LaCo2Ni [R3m] | r2SCAN + spin-orbit coupling | magnetocrystalline anisotropy constant -1.40 MJ/m³ | magnetocrystalline anisotropy energy -0.31 meV per magnetic atom
YFe4Si2 [Pnnm] | r2SCAN + spin-orbit coupling | magnetocrystalline anisotropy constant 0.0069 MJ/m³ | magnetocrystalline anisotropy energy 0.0011 meV per magnetic atom